{"compound": "Ba2ScBiSn2O9", "space_group": "Cmmm, orthorhombic", "method": "MACE-MPA-0 (machine-learned potential)", "formation enthalpy [eV per atom]": -2.30}
{"compound": "Na3AuS2", "space_group": "R32, rhombohedral", "method": "MACE-MPA-0 (machine-learned potential)", "formation enthalpy [eV per atom]": -0.74}
{"compound": "GdGa2Sb", "space_group": "P4/mmm", "method": "hybrid DFT (HSE06)", "remark": "doubtful: it includes the strain energy of another functional's geometry", "formation enthalpy [eV per atom]": -0.53}
{"compound": "HfSnS3Se", "space_group": "Pm, monoclinic", "method": "r²SCAN+rVV10", "remark": "doubtful: it includes the strain energy of another functional's geometry", "formation enthalpy [eV per atom]": -1.11}
{"compound": "CdGa4Se7", "space_group": "C2/c", "method": "DFT (PBEsol)", "formation enthalpy [eV per atom]": -0.49}
{"compound": "NiTeBr", "space_group": "R3m", "method": "r²SCAN+rVV10", "remark": "doubtful: a missing or small moment may come from starting with too little spin, or none", "formation enthalpy [eV per atom]": -0.39}
{"compound": "CaSrP2Te3Se3", "space_group": "P1, triclinic", "method": "rev-vdW-DF2", "formation enthalpy [eV per atom]": -0.72}
{"compound": "C10H10I2CdN6O2", "space_group": "P-1, triclinic", "method": "HSE06+D3(BJ)", "remark": "doubtful: it includes the strain energy of another functional's geometry", "formation enthalpy [eV per atom]": -0.25}
{"compound": "C8H21NO4Te", "space_group": "P-1, triclinic", "method": "r²SCAN+D3(BJ)", "remark": "doubtful: it includes the strain energy of another functional's geometry", "formation enthalpy [eV per atom]": -0.36}
{"compound": "Lu4InGaN2", "space_group": "P-6m2", "method": "DFT (r2SCAN)", "formation enthalpy [eV per atom]": -1.23}
{"compound": "Y3Co3Ge", "space_group": "Cmcm, orthorhombic", "method": "DFT (r2SCAN)", "formation enthalpy [eV per atom]": -0.25}
{"compound": "Te2Se", "space_group": "P-3m1, trigonal", "method": "DFT (r2SCAN)", "remark": "doubtful: it includes the strain energy of another functional's geometry", "formation enthalpy [eV per atom]": 0.09}